First-principles data

crystal, case, theory, remark, "binding energy of occupied level 7 (counted from the highest, with levels of like energy grouped) [eV]", "binding energy of occupied level 8 (counted from the highest, with levels of like energy grouped) [eV]", "binding energy of occupied level 9 (counted from the highest, with levels of like energy grouped) [eV]", "binding energy of occupied level 10 (counted from the highest, with levels of like energy grouped) [eV]", "binding energy of occupied level 11 (counted from the highest, with levels of like energy grouped) [eV]", "binding energy of occupied level 12 (counted from the highest, with levels of like energy grouped) [eV]"
gaseous Zn(MeCp), name: (methylcyclopentadienyl)zinc, G0W0@ωB97X-D3(BJ)//ωB97X-D3(BJ), not checked against measurements, 13.4, 14.6, 14.6, 14.6, 16.2, 16.6
gaseous SiMe3(NEtMe), name: (ethylmethylamino)trimethylsilane, G0W0@ωB97X-D3(BJ)//ωB97X-D3(BJ), -, 13.8, 14.3, 14.9, 15.2, 15.7, 16.7